Calculated properties

Crystal & Symmetry & System & Theory & Remark & Result & experiment \\
\hline
Ta2Co & I4/mcm & - & hybrid DFT (HSE06) & - & calculated band-gap energy 0.00 eV & band gap = 0 eV (C16, a metal, no gap) \\
Rb₂CuAuC₄ & P4/mmm, tetragonal & SL with (m, n) = (1, 1) & DFT (PBEsol) & - & cell volume per atom 25.1 Å³ per atom & - \\
MnCu & Pmma, orthorhombic & SL with (m, n) = (2, 2) & DFT (r2SCAN) & - & electronic DOS in a window of about ±0.4 eV centered on the Fermi energy 0.877 states/eV per atom & - \\
CaYS₂ & P4/mmm, tetragonal & - & DFT (r2SCAN) & - & cell volume per atom 21.8 Å³ per atom & - \\
TaNbS₄ & P3m1, trigonal & SL with (m, n) = (2, 2) & r2SCAN+D3(BJ) & - & ΔE_f -1.28 eV per atom & - \\
AgCu₃Au₃In & P6̄m2, hexagonal & SL with (m, n) = (1, 1) & TM & doubtful: the k-mesh, or the interpolation on it, may be too coarse & electronic DOS in a window of about ±0.4 eV centered on the Fermi energy 0.267 states/eV per atom & - \\
ScTaN₂ & R3m, rhombohedral & - & WC & doubtful: it includes the strain energy of another functional's geometry & ΔE_f -1.97 eV per atom & - \\
CaLaGa₄ & F4̄3m, cubic & - & hybrid DFT (HSE06) & - & calculated band-gap energy 0.00 eV & - \\
Fe₃Pt₄Ni & I4/mmm, tetragonal & - & MACE-MPA-0 (machine-learned potential) & - & ΔE_f -0.23 eV per atom & - \\
HfInN₂ & P4/mmm, tetragonal & SL with (m, n) = (3, 3) & DFT (r2SCAN) & - & electronic DOS in a window of about ±0.4 eV centered on the Fermi energy 0.174 states/eV per atom & - \\
B2AsP & P-4m2 & 3 + 3 superlattice & DFT (LDA) & - & E_onset (α = 10 μm⁻¹) 3.389 eV; optical reflectance for 589 nm light 29.43 %; n at 589 nm 3.371; extinction coefficient k at 589 nm 0.006; n at 193 nm 2.382; extinction coefficient k at 193 nm 3.666 & - \\
Er₂B₃C₂ & Cmmm, orthorhombic & - & DFT (PBEsol) & - & ΔE_f -0.52 eV per atom & - \\
MgZnC₂N₄ & R3̄m, rhombohedral & SL with (m, n) = (2, 2) & hybrid DFT (HSE06) & - & volumetric mass density 3.248 g/cc; average distance from each atom to its closest neighbor 1.466 Å; unit-cell edge length a 3.270 Å; cell parameter along the c axis 56.23 Å; average distance d_avg from Mg to the 6 nearest atoms 2.199 Å; average distance d_avg from Zn to the 6 nearest atoms 2.192 Å & - \\
NbS₂H & - & nanosheet, parallel bilayer, S-on-H stacking & r2SCAN+rVV10 & - & conduction band minimum below the vacuum level 4.33 eV & - \\
PdAg₂Au₂ & Pmmn, orthorhombic & SL with (m, n) = (2, 2) & EAM (force field) & - & cell volume per atom 16.5 Å³ per atom & - \\
ZnRuPt₃ & P2/m, monoclinic & SL with (m, n) = (1, 1) & DFT (r2SCAN) & - & volumetric mass density 16.95 g/cc; average distance from each atom to its closest neighbor 2.581 Å; unit-cell edge length a 4.774 Å; b lattice parameter 2.776 Å; cell parameter along the c axis 11.24 Å; lattice parameter β (conventional cell) 98.72 deg & - \\